PtCu2Zn3 (space group P4/mmm) by LDA → density of electronic states g(E) within roughly 0.2 eV on either side of the Fermi level 0.283 states/eV per atom
Mg2Zn3Se4Te (space group Imm2), at 4 GPa by PBEsol → atomic volume 23.4 Å^3/atom